Computed values

crystal, case, method, remark, Al–N bond length [Å], Al–C bond length [Å], shortest Al(adsorbate)–N(surface) bond length [Å], maximum Al–N bond distance to the substrate [Å], vertical position with respect to the top non-H surface atom prior to adsorption [Å]
"AlN(10-10), with one NH2 on each top Al and one H on each top N", "Al atom (in C2H7AlN; bonded to N and C, and to 2 N of the surface) of the adsorbed product of the step N-AlEt2* + NH3 → N-AlEt(NH2)* + C2H6 (earlier: AlEt3 monomer binds at N-H and loses Et as C2H6), coverage 1.08 per nm²", r²SCAN+rVV10, the product may have lower forms, 1.84, 2.00, 1.93, 1.94, 0.2